crystal	space group	theory	remark	SrBi2HfO6–SrBi2HfS6 mixing energy (R3 endmembers as reference) [meV atom⁻¹]
HfBi2SrS5O	P1	AM05	doubtful: it includes the strain energy of another functional's geometry	-0.750
HfBi2SrS4O2	P1	GGA-PBEsol	doubtful: two programs disagree under PBEsol	-6.735
HfBi2SrSO5	P1	SCAN	doubtful: it includes the strain energy of another functional's geometry	-13.94